The (100) surface plane of BaCaZn (I4mm) (13.5 Å film) was studied in DFT (LDA), where its work function φ equals 1.69 eV.